Computed values

Within r²SCAN+rVV10, SiH2(NHtBu)2 adsorbed on 4H-SiC(0001), with one H on each top Si atom (coverage 0.64 × 10¹⁴ cm⁻², molecular state) is found to have a net Bader charge on the adsorbate of -0.01 e and a vacuum level shift on adsorption of -0.07 eV.
Within LAK on r²SCAN+rVV10 geometries, Sn-substituted γ-InSe (R3m, 3.12% Sn on the In site, 5.3×10²⁰ cm⁻³) (bulk layered crystal, periodic array of neutral dopants, site beside 3 Se and 1 In (in its layer's upper half, along z), at the undoped r2SCAN+rVV10 lattice, site symmetry m, no spin-orbit coupling) (remark: not checked against measurements; another form is close in energy, and other methods may prefer it) is found to have a calculated mean energy of the majority-spin impurity band in the gap (above the valence band edge) of 0.78 eV, a calculated bottom of the majority-spin impurity band in the gap (above the valence band edge) of 0.64 eV, a calculated top of the majority-spin impurity band in the gap (above the valence band edge) of 0.82 eV, a filling of the majority-spin impurity band in the gap of 100 %, a share on Sn of the majority-spin impurity band in the gap of 21 % and a share on Sn's neighbors of the majority-spin impurity band in the gap of 49 %.
Within r²SCAN ΔSCF on r²SCAN+rVV10 geometries, a Cl atom (bonded to Si of the surface) of reacted SiCl4 (split into Cl3Si (on Ge) and Cl (on Si)) on clean p(2×2)-reconstructed Si0.5Ge0.5(100) surface with asymmetric dimers (adsorbed at a surface density of 0.82 × 10¹⁴ per cm²) (remark: not checked against measurements; one random arrangement of the alloy; other products may be lower) is found to have a core-level Cl 2p3/2 binding-energy shift (relative to Cl bonded to Si in gaseous SiCl4) of -2.83 eV, an initial-state part of the Cl 2p3/2 shift (relative to Cl bonded to Si in gaseous SiCl4) of -0.63 eV and a final-state (screening) part of the Cl 2p3/2 shift (relative to Cl bonded to Si in gaseous SiCl4) of -2.20 eV.
Within optB88-vdW//rev-vdW-DF2, the formation of 2 NH2* from N2H4* on Mo(110) at a precoverage of 1.7 C6H6 nm⁻² (supercell area of 1.75 nm²) (remark: the same calculation in rev-vdW-DF2 missed its lab check on clean surfaces' barriers; any barrier to entering the layer is left out) is found to have an energy of the transition state relative to the gas-phase reactant of -1.20 eV.
Within RPBE on rescaled r²SCAN geometries, a free-standing 1.3 nm diameter [001] nanowire of HfSi2 [Cmcm] (30 atoms per repeat, as Hf10Si20, 300 K, current along the wire) (remark: not checked against measurements) is found to have a ballistic conductance (Fermi level shifted by -0.2 eV) of 5.40 G₀, a ballistic conductance (Fermi level shifted by -0.1 eV) of 4.71 G₀, a ballistic conductance (Fermi level shifted by +0.1 eV) of 5.89 G₀ and a ballistic conductance (Fermi level shifted by +0.2 eV) of 8.16 G₀.
Within HSE06 on r²SCAN geometries, an In atom (bonded to 5 O; 2.54 Å from the defect) at interstitial H (charge +1; as a hydroxyl; nearest metals Ga at 2.3 Å, In at 2.5 Å, Ga at 2.8 Å, In at 2.9 Å and Zn at 3.0 Å) in a-In–Ga–Zn–O with cation ratio In:Ga:Zn = 5:1:3 (remark: such values missed their lab check, which had only other elements; a learned potential made the glass; includes a lasting rearrangement of the glass) is found to have a quadrupole coupling C_Q of ¹¹⁵In of 222 MHz.
the reaction MoCl5* → MoCl4* + Cl* on Si-terminated Mo3Si(110) precovered with 8.9 Si per nm² (1.35 nm² cell) was studied in optB88-vdW//rev-vdW-DF2 (remark: the same calculation in rev-vdW-DF2 missed its lab check on clean surfaces' barriers; further bonds break past the saddle), where its reverse activation barrier from the separately adsorbed products equals 0.70 eV, its energy of the transition state relative to the gas-phase reactant equals -2.51 eV and its energy of the transition state less that on the clean surface, both relative to the gas equals 0.99 eV.
Interstitial Mo in Ta5N6 [P6_3/mcm] was studied in r2SCAN meta-GGA (remark: not checked against measurements; the ideal crystal is unstable in this method), where its solution energy (against bulk Mo) equals 2.66 eV.
A complex of N replacing O and Sr replacing Hf in HfZrO4 [Pc] (polar orthorhombic phase, Hf and Zr in alternate (001) planes, charge +2, spin 1/2, on the O site with 2 Hf and 1 Zr at a mean 2.11 Å, about C1 symmetry, nucleus: Zr with 7 O at 2.05 to 2.44 Å, 3.3 Å from the atom with the most spin) was studied in PBEsol on HSE06 geometries (remark: the isotropic part lacks core polarization), where its axial ⁹¹Zr hyperfine coupling b (A∥ = a + 2b) equals -2.33 MHz.
an extra Ni atom in amorphous TiO2 (charge +3, mean over cells' lowest sites) was studied in r2SCAN meta-GGA (remark: this method missed its lab check; a learned potential made the glass), where its distance from Ni to its nearest atom equals 1.85 Å.
Interstitial Ta in Al8SbAs7 [F-43m] (atomically ordered alloy) was studied in HSE06 hybrid DFT (remark: a lower state may be missing; this method missed its lab check), where its highest stable charge equals 2 e and its lowest stable charge equals 0.00 e.
A free-standing [100] NW (diameter 2.05 nm) of TaP [I4_1md] (70 atoms per unit cell, composition Ta35P35) was studied in RPBE on rescaled r²SCAN geometries (remark: partly reconstructed from the ideal cut), where its largest atomic magnetic moment equals 0.38 μB, its lowest atomic magnetic moment (negative if opposed to the largest) equals -0.30 μB and its net sum of the atomic magnetic moments (per 70-atom cell) equals 0.03 μB.